Calculated properties

clean Ru(0001), H2O adsorbed on a full inhibitor layer of 1-hexyne (bound by BuCCH → C6H9* + ½ H2; 6.3 per nm²), 1.57 nm² cell, gas at 10 Pa / transition-state theory on rev-vdW-DF2//r²SCAN+rVV10 (remark: r2SCAN+rVV10 missed its lab check on layers' densities and losses) / log10 of the equilibrium fractional coverage of the molecular (non-dissociated) precursor state at 250 °C, ignoring its reactions -8.3
TiN(100) (clean surface), SiH3(NSi2H6) adsorbed on a full inhibitor layer of aniline (bound by aniline → C6H6N* + ½ H2; 4.5 per nm²), less one molecule per cell,, 1.78 nm² cell, gas at 10 Pa / transition-state theory on rev-vdW-DF2//r²SCAN+rVV10 (remark: not checked against measurements; with estimated vibrations) / log10 of the equilibrium fractional coverage of the molecular (non-dissociated) precursor state at 250 °C, ignoring its reactions -5.8
amorphous HfO2 with 6.7 OH per 100 Å² of surface, tetrakis(dimethylamido)hafnium adsorbed on a full inhibitor layer of octylphosphonic acid (bound by OctPO3H2 + OH* → PC8H17O3* + H* + H2O; 5.0 per nm²), less one molecule per cell,, 1.19 nm² cell, gas at 10 Pa / transition-state theory on ωB97M-V//r²SCAN+rVV10 (remark: not checked against measurements; one patch of a glass that a learned potential made; the reference layer relaxed to a lower form; with estimated vibrations) / log10 of the equilibrium fractional coverage of the molecular (non-dissociated) precursor state at 250 °C, ignoring its reactions -8.1
amorphous SiO2 with 4.1 OH per 100 Å² of surface, H2 adsorbed on a full inhibitor layer of butyltrihydroxysilane (bound by Si(nBu)(OH)3 + H* → SiC4H11O2* + H2O; 2.8 per nm²), 1.45 nm² cell, gas at 10 Pa / transition-state theory on HSE06-D3(BJ)//r²SCAN+rVV10 (remark: r2SCAN+rVV10 missed its lab check on layers' densities and losses; one patch of a glass that a learned potential made; the slab has a lower form) / log10 of the equilibrium fractional coverage of the molecular (non-dissociated) precursor state at 250 °C, ignoring its reactions -7.3
amorphous MoO3 with 4.1 × 10¹⁴ OH/cm² (model of Mo native oxide), HfCl4 adsorbed on a full inhibitor layer of pyridine (bound by pyridine → C5H4N* + H*; 2.0 per nm²), less one molecule per cell,, 1.46 nm² cell, gas at 10 Pa / transition-state theory on HSE06-D3(BJ)//r²SCAN+rVV10 (remark: not checked against measurements; a better pose may have been missed; one patch of a glass that a learned potential made; with estimated vibrations) / log10 of the equilibrium fractional coverage of the molecular (non-dissociated) precursor state at 250 °C, ignoring its reactions 0.0
clean Mo(110), MoF6 adsorbed on a full inhibitor layer of ethanol (bound by EtOH → C2H5O* + ½ H2; 5.9 per nm²), less one molecule per cell,, 1.54 nm² cell, gas at 10 Pa / transition-state theory on rev-vdW-DF2//r²SCAN+rVV10 (remark: not checked against measurements; the inhibitors move aside, over an unknown barrier; the reference layer relaxed to a lower form; with estimated vibrations) / log10 of the equilibrium fractional coverage of the molecular (non-dissociated) precursor state at 400 °C, ignoring its reactions 0.0
bare Cu(111), tricarbonyl(trimethylenemethane)ruthenium adsorbed on a full inhibitor layer of butyltrihydroxysilane (bound by Si(nBu)(OH)3 → SiC4H11O3* + ½ H2; 5.4 per nm²), 1.48 nm² cell, gas at 10 Pa / transition-state theory on optB88-vdW//r²SCAN+rVV10 (remark: not checked against measurements; the reference layer relaxed to a lower form; with estimated vibrations) / log10 of the equilibrium fractional coverage of the molecular (non-dissociated) precursor state at 250 °C, ignoring its reactions -10.4
β-Si3N4(0001) with 6.0 OH and 6.0 NH per nm², carrying the product of O-H* + Ru(EtCp)(NC4H4) → O-Ru(EtCp)* + pyrrole, H2 adsorbed, 1.50 nm² cell, gas at 10 Pa / transition-state theory on HSE06-D3(BJ)//r²SCAN+rVV10 (remark: not checked against measurements; the slab has a lower form) / log10 of the equilibrium fractional coverage of the molecular (non-dissociated) precursor state at 250 °C, ignoring its reactions -4.9